Simulation summary

When a sheet of ordered Hf0.4Zr0.6Se1.4Te0.6 [Cm] (1-layer) is calculated with HSE06+D3(BJ), the theoretical band gap is 0.44 eV.

We ran HISS on a (010) film of PtCoGe (thickness: approx. 9 Å, indexing: ordered cell, substitution: Ni for outermost Co) and found that its theoretical band gap is 0.00 eV.

When Ti5Fe4Ga(101) [P4/mmm] (thickness t = 5.7 Å) is calculated with DFT-HSE06, the theoretical band gap is 0.00 eV.

When CaScCu2Ge2 [P-3m1] is calculated with DFT-PBEsol, the theoretical band gap is 0.00 eV.

When the (110) surface of BaCaAu2 [Fm-3m] (10.7 Å film) is calculated with HSEsol, the theoretical band gap is 0.00 eV.

We ran DFT-PBEsol on ScNb2B6(10-10) [P6/mmm] (thickness t = 18.6 Å) and found that its theoretical band gap is 0.00 eV.

We ran WC on Y2SnC [P6_3/mmc] and found that its theoretical band gap is 0.00 eV.

When InAlNSb(11-20) [P3m1] (thickness t = 7.8 Å) is calculated with DFT-HSE06, the theoretical band gap is 0.44 eV.